DFT results

SiO2 on Si(001) (model 3), Si atom (bonded to 1 H at 1.49 Å and 3 Si at 2.27 to 2.36 Å; bonded to the added H; 2.0 Å into the Si from the interface) at a Si vacancy with added H (charge +1; 3.1 Å into the Si from the interface) in a stack by PBEsol ΔSCF on HSE06 geometries (remark: atoms' shifts narrowly missed their lab check; one small model of the interface; atoms move off their sites; the frozen core made Si's shifts 12% too large in test molecules) => Si 2p chemical shift relative to the same atom in the absence of the defect 0.13 eV, initial-state part of the defect-induced Si 2p BE shift (same atom, with vs. without the defect) 0.00 eV, final-state contribution to the Si 2p core-level shift relative to the same atom without the defect 0.13 eV
film of SiO2 on (110) Si0.75Ge0.25 fully strained to Si, Si atom (bonded to 1 F at 1.62 Å and 3 Si at 2.34 to 2.37 Å; bonded to the added F; 1.0 Å into the Si0.75Ge0.25 from the interface) at a Si dangling bond (backed by three Si, a centre of the Pb family) with added F (charge 0; 0.3 Å into the Si0.75Ge0.25 from the interface) in a stack by PBEsol ΔSCF on HSE06 geometries (remark: atoms' shifts narrowly missed their lab check; one small model of the interface; the frozen core made Si's shifts 12% too large in test molecules) => Si 2p chemical shift relative to the same atom in the absence of the defect 0.87 eV, initial-state part of the defect-induced Si 2p BE shift (same atom, with vs. without the defect) 0.78 eV, final-state contribution to the Si 2p core-level shift relative to the same atom without the defect 0.09 eV
Si3N4 on the polar faces of Al0.25Ga0.75N, Si atom (bonded to 3 N at 1.73 to 1.77 Å and 1 Si at 2.64 Å; 1.3 Å from the defect's centre; 3.3 Å into the amorphous Si3N4 from the interface at the N face (000-1) of Al0.25Ga0.75N) at an N vacancy (charge -1; 4.0 Å into the amorphous Si3N4 from the interface at the N face (000-1) of Al0.25Ga0.75N) in a stack by r2SCAN ΔSCF on HSE06 geometries (remark: atoms' shifts narrowly missed their lab check; one small model of the interface; a bond of the stack has broken; the frozen core made Si's shifts 12% too large in test molecules) => Si 2p core-level shift with respect to the mean binding energy in the interior of a-Si3N4 without the defect -1.63 eV
pseudomorphic Si0.5Ge0.5 layer on the Si(001) substrate, Si atom (bonded to 3 Si at 2.34 to 2.35 Å and 1 Ge at 2.38 Å; 4.6 Å from the defect's centre; 7.7 Å into the Si0.5Ge0.5 from the other interface) at interstitial H (charge -1; 7.9 Å into the Si0.5Ge0.5 from the interface) in a stack by PBEsol ΔSCF on HSE06 geometries (remark: atoms' shifts narrowly missed their lab check; one small model of the interface; the frozen core made Si's shifts 12% too large in test molecules) => Si 2p chemical shift relative to the same atom in the absence of the defect -0.17 eV, initial-state part of the defect-induced Si 2p BE shift (same atom, with vs. without the defect) -0.16 eV, final-state contribution to the Si 2p core-level shift relative to the same atom without the defect -0.01 eV
HfO2 layer on the (001) surface of silicon, Si atom (bonded to 4 Si at 2.34 to 2.62 Å; 0.6 Å from the defect's centre; 4.2 Å into the Si from the interface) at a Si vacancy (charge 0; 4.6 Å into the Si from the interface) in a stack by HSE06 ΔSCF (remark: atoms' shifts narrowly missed their lab check; one small model of the interface; atoms move off their sites; the defect has rebonded away from its first site; the frozen core made Si's shifts 12% too large in test molecules) => Si 2p BE shift (zero at the mean line inside defect-free Si) 0.43 eV
4H-silicon carbide, Be replacing Si, 4H polytype, charge -2, on the Si site with 4 C at 1.89 to 1.90 Å, atom: Si with 4 C at 1.83 to 1.91 Å, 3.0 Å from the defect by r2SCAN ΔSCF (remark: such values missed their lab check; the frozen core may make Si's shifts 10 to 20% too large) => Si 2p XPS chemical shift vs. the equivalent site in the defect-free crystal -0.97 eV, Si 2p XPS chemical shift vs. the mean of all silicon sites in the defect-free crystal -0.95 eV, Si 2p initial-state CLS vs. the equivalent site in defect-free bulk -0.97 eV, final-state contribution to the Si 2p core-level shift relative to the same site in the perfect crystal 0.00 eV
layer of (001)-oriented m-HfO2 with an amorphous SiO2 underlayer, Si atom (bonded to 4 O at 1.60 to 1.65 Å; 3.5 Å from the defect's centre; 4.3 Å into the amorphous SiO2 from the other interface) at interstitial H (charge +1; 6.7 Å into the amorphous SiO2 from the interface) in a stack by HSE06 ΔSCF (remark: atoms' shifts narrowly missed their lab check; one small model of the interface; the frozen core made Si's shifts 12% too large in test molecules) => Si 2p chemical shift relative to the same atom in the absence of the defect 0.82 eV
HfO2/SiO2 on (001) Si0.75Ge0.25 coherently strained to silicon, Si atom (bonded to 1 H at 1.48 Å, 2 Si at 2.35 Å and 1 Ge at 2.39 Å; bonded to the added H; 1.6 Å into the Si0.75Ge0.25 from the Si0.75Ge0.25/SiO2 interface at the channel's upper face) at a Si vacancy with added 2 H (charge -1; spin moment 1 μB; 2.5 Å into the Si0.75Ge0.25 from the Si0.75Ge0.25/SiO2 interface at the channel's upper face) in a stack by r2SCAN ΔSCF on HSE06 geometries (remark: atoms' shifts narrowly missed their lab check; one small model of the interface; the alloy is an ordered stand-in; the mean of any spin-split line; the frozen core made Si's shifts 12% too large in test molecules) => EB(Si 2p) − ⟨EB⟩(Si 2p inside defect-free Si0.75Ge0.25) -0.43 eV
strained Si pseudomorphic on Si0.75Ge0.25(001), Si atom (bonded to 4 Si at 2.36 to 2.37 Å; 2.5 Å from the defect's centre; 0.7 Å into the Si from the interface) at interstitial H (charge -1; 1.9 Å into the Si from the interface) in a stack by HSE06 ΔSCF (remark: atoms' shifts narrowly missed their lab check; one small model of the interface; the frozen core made Si's shifts 12% too large in test molecules) => Si 2p chemical shift relative to the same atom in the absence of the defect -0.36 eV
HfO2/SiO2 on Si(001), Si atom (bonded to 1 O at 1.66 Å, 1 S at 2.13 Å and 2 Si at 2.29 to 2.31 Å; bonded to the added S; 0.8 Å into the Si from the Si/SiO2 interface at the channel's upper face) at a Si dangling bond (backed by two Si and one O) with added SH (charge 0; at the Si/SiO2 interface at the channel's upper face) in a stack by HSE06 ΔSCF (remark: atoms' shifts narrowly missed their lab check; one small model of the interface; the frozen core made Si's shifts 12% too large in test molecules) => Si 2p chemical shift relative to the same atom in the absence of the defect 0.31 eV
SiO2/4H-SiC (polar faces), Si atom (bonded to 4 C at 1.79 to 1.90 Å; bonded to the added C; 5.8 Å into the 4H-SiC from the interface at the Si face (0001) of 4H-SiC) at interstitial C (charge 0; spin moment 2 μB; 6.8 Å into the 4H-SiC from the interface at the Si face (0001) of 4H-SiC) in a stack by PBEsol ΔSCF on HSE06 geometries (remark: atoms' shifts narrowly missed their lab check; one small model of the interface; the mean of any spin-split line; the frozen core made Si's shifts 12% too large in test molecules) => Si 2p XPS peak shift toward higher binding energy relative to the mean line inside defect-free 4H-SiC -0.25 eV
a-Al2O3/a-SiO2 stack, Si atom (bonded to 1 H at 1.46 Å and 3 O at 1.59 to 1.69 Å; bonded to the added H; 0.1 Å into the amorphous Al2O3 from the interface) at an O vacancy with added 2 H (charge +2; 0.4 Å into the amorphous Al2O3 from the interface) in a stack by PBEsol ΔSCF on HSE06 geometries (remark: atoms' shifts narrowly missed their lab check; one small model of the interface; includes a wider rearrangement of the stack; the frozen core made Si's shifts 12% too large in test molecules; includes this model's interface dipole) => Si 2p core-level shift with respect to the mean binding energy in the interior of a-SiO2 without the defect 0.30 eV, initial-state term of the Si 2p XPS chemical shift, measured from the mean peak position within the amorphous SiO2 layer of the model without the defect 0.57 eV, core-hole relaxation contribution to the Si 2p chemical shift vs. the defect-free a-SiO2 interior average -0.27 eV
SiO2 on the polar faces of GaN, Si atom (bonded to 3 O at 1.62 to 1.64 Å and 1 Si at 2.39 Å; 1.7 Å from the defect's centre; 4.3 Å into the amorphous SiO2 from the interface at the N face (000-1) of GaN) at an O vacancy (charge 0; 2.7 Å into the amorphous SiO2 from the interface at the N face (000-1) of GaN) in a stack by PBEsol ΔSCF on HSE06 geometries (remark: atoms' shifts narrowly missed their lab check; one small model of the interface; the frozen core made Si's shifts 12% too large in test molecules) => Si 2p chemical shift relative to the same atom in the absence of the defect -0.58 eV, initial-state part of the defect-induced Si 2p BE shift (same atom, with vs. without the defect) -0.04 eV, final-state contribution to the Si 2p core-level shift relative to the same atom without the defect -0.54 eV
bixbyite indium sesquioxide, Ga replacing In next to Si replacing In, charge +1, on the In site with 6 O at 2.13 to 2.23 Å, atom: Si with 4 O at 1.67 to 1.70 Å, part of the defect by PBEsol ΔSCF on r2SCAN geometries (remark: such values missed their lab check; the frozen core may make Si's shifts 10 to 20% too large) => ΔEB(Si 2p) relative to Si_In (q = +1) -0.52 eV
Al2O3 layer on the (001) surface of silicon, Si atom (bonded to 4 Si at 2.35 to 2.37 Å; 4.1 Å from the defect's centre; 8.6 Å into the Si from the interface) at interstitial H (charge +1; 7.8 Å into the Si from the interface) in a stack by HSE06 ΔSCF (remark: atoms' shifts narrowly missed their lab check; one small model of the interface; the frozen core made Si's shifts 12% too large in test molecules) => Si 2p chemical shift relative to the same atom in the absence of the defect 0.38 eV
film of SiO2 on (001) Si0.5Ge0.5 fully strained to Si, Si atom (bonded to 3 O at 1.62 to 1.66 Å and 1 Si at 2.47 Å; 1.3 Å from the defect's centre; 5.6 Å into the amorphous SiO2 from the interface) at an O vacancy (charge 0; 5.6 Å into the amorphous SiO2 from the interface) in a stack by PBEsol ΔSCF on HSE06 geometries (remark: atoms' shifts narrowly missed their lab check; one small model of the interface; the alloy is an ordered stand-in; a final state kept from drawing electrons into an empty level; the frozen core made Si's shifts 12% too large in test molecules; includes this model's interface dipole) => EB(Si 2p) − ⟨EB⟩(Si 2p inside defect-free Si0.5Ge0.5) 3.52 eV, initial-state contribution to the Si 2p core-level shift relative to the mean line position inside defect-free Si0.5Ge0.5 1.54 eV, contribution of final-state effects to the silicon 2p XPS peak shift from the mean position inside the Si0.5Ge0.5 without the defect 1.98 eV
zircon-type ZrSiO4, P replacing Si, charge -1, atom: Si with 4 O at 1.67 to 1.71 Å and 1 P at 2.32 Å, 2.3 Å from the defect by r2SCAN ΔSCF (remark: such values missed their lab check; the frozen core may make Si's shifts 10 to 20% too large) => binding-energy shift of the Si 2p photoemission peak from its position in the defect-free material -0.53 eV, initial-state Si 2p binding-energy shift with respect to the pristine crystal -0.21 eV, final-state term of the Si 2p CLS (referenced to the defect-free bulk) -0.32 eV
cubic BAs in F-43m, Si on B's site next to Si on B's site, charge 0, atom: Si with 4 As at 2.28 to 2.49 Å and 1 Si at 2.53 Å, part of the defect by PBEsol ΔSCF on r2SCAN geometries (remark: such values missed their lab check; one k-point can split like atoms by about 0.3 eV; the frozen core may make Si's shifts 10 to 20% too large) => ΔEB(Si 2p) relative to Si_B (q = +1) -1.01 eV
Si3N4 on the polar faces of GaN, Si atom (bonded to 3 N at 1.71 to 1.79 Å; 1.6 Å from the defect's centre; 4.4 Å into the amorphous Si3N4 from the interface at the Ga face (0001) of GaN) at an N vacancy (charge +1; 3.4 Å into the amorphous Si3N4 from the interface at the Ga face (0001) of GaN) in a stack by PBEsol ΔSCF on HSE06 geometries (remark: atoms' shifts narrowly missed their lab check; one small model of the interface; the frozen core made Si's shifts 12% too large in test molecules) => Si 2p chemical shift relative to the same atom in the absence of the defect 0.08 eV, initial-state part of the defect-induced Si 2p BE shift (same atom, with vs. without the defect) 0.66 eV, final-state contribution to the Si 2p core-level shift relative to the same atom without the defect -0.58 eV
Si3N4 layer on the (111) surface of silicon, Si atom (bonded to 2 N at 1.76 to 1.79 Å and 2 Si at 2.32 to 2.52 Å; 1.1 Å from the defect's centre; 2.4 Å into the amorphous Si3N4 from the interface) at an N vacancy (charge -1; 2.2 Å into the amorphous Si3N4 from the interface) in a stack by PBEsol ΔSCF on HSE06 geometries (remark: atoms' shifts narrowly missed their lab check; one small model of the interface; the frozen core made Si's shifts 12% too large in test molecules; includes this model's interface dipole) => Si 2p BE shift (zero at the mean line inside defect-free Si) 1.09 eV, initial-state contribution to the Si 2p core-level shift relative to the mean line position inside the defect-free Si 0.37 eV, final-state relaxation part of the Si 2p chemical shift vs. the average line inside defect-free silicon 0.72 eV
SiO2-on-Si3N4 structure, Si atom (bonded to 2 O at 1.60 to 1.62 Å and 2 N at 1.67 to 1.80 Å; bonded to the added O; 0.8 Å into the amorphous Si3N4 from the interface) at a Si dangling bond (backed by two N and one O) with added O (charge -1; 0.1 Å into the amorphous Si3N4 from the interface) in a stack by r2SCAN ΔSCF on HSE06 geometries (remark: atoms' shifts narrowly missed their lab check; one small model of the interface; a lower structure may be missing; the frozen core made Si's shifts 12% too large in test molecules) => Si 2p chemical shift relative to the same atom in the absence of the defect 0.18 eV
beta-silicon nitride in P6_3/m, Pt replacing Si, charge -2, atom: Si with 4 N at 1.69 to 1.80 Å and 1 Pt at 2.42 Å, 2.4 Å from the defect by PBEsol ΔSCF on r2SCAN geometries (remark: such values missed their lab check; the ground state's spin is unsure; the frozen core may make Si's shifts 10 to 20% too large) => binding-energy shift of the Si 2p photoemission peak from its position in the defect-free material -1.58 eV
hexagonal lanthanum(III) oxide, Si replacing La next to Sr replacing La, charge -2, atom: Si with 3 O at 1.71 to 1.82 Å, part of the defect by HSE06 ΔSCF on r2SCAN geometries (remark: such values missed their lab check; the frozen core may make Si's shifts 10 to 20% too large) => ΔEB(Si 2p) relative to Si_La (q = +1) -1.75 eV
cubic boron nitride, Mg replacing B next to Si replacing B, charge 0, atom: Si with 4 N at 1.64 to 1.69 Å, part of the defect by r2SCAN ΔSCF (remark: such values missed their lab check; the frozen core may make Si's shifts 10 to 20% too large) => ΔEB(Si 2p) relative to Si_B (q = +1) -0.82 eV, initial-state term of ΔEB(Si 2p) (reference: Si on the B site, defect charge +1) -0.83 eV, final-state contribution to the Si 2p core-level shift relative to Si on the B site in charge state +1 0.01 eV
o-Hf0.5Zr0.5O2(100) on a-SiO2, Si atom (bonded to 4 O at 1.58 to 1.70 Å; 1.0 Å from the defect's centre; 1.0 Å into the amorphous SiO2 from the interface) at an O vacancy with added 2 H (charge +2; 0.7 Å into the amorphous SiO2 from the interface) in a stack by PBEsol ΔSCF on HSE06 geometries (remark: atoms' shifts narrowly missed their lab check; one small model of the interface; the alloy is an ordered stand-in; includes a wider rearrangement of the stack; the frozen core made Si's shifts 12% too large in test molecules) => Si 2p core-level shift with respect to the mean binding energy in the interior of a-SiO2 without the defect 0.44 eV, initial-state term of the Si 2p XPS chemical shift, measured from the mean peak position within the amorphous SiO2 layer of the model without the defect 0.85 eV, core-hole relaxation contribution to the Si 2p chemical shift vs. the defect-free a-SiO2 interior average -0.41 eV